Compound, Case, Theory, Remark, Gain in potential energy (at 1.2 fs) [eV], Gain in potential energy (at 7.1 fs) [eV], Gain in potential energy (at 13 fs) [eV], Gain in potential energy (at 19 fs) [eV], Gain in potential energy (at 25.2 fs) [eV], Gain in potential energy (at 31.6 fs) [eV]
"Si(100)-(2×1), with one Br on each dimer atom", "one impact of a neutral 25 eV Ar atom, incident along the normal, on a line that passes 0.53 Å from Si 2.5 Å below the top and 1.39 Å from Si 3.8 Å below the top, slab at 0 K, depths below the host's highest atom, negative above it", r2SCAN molecular dynamics, "one trajectory, not a mean", -0.03, 0.01, 0.38, 1.55, 3.14, 3.19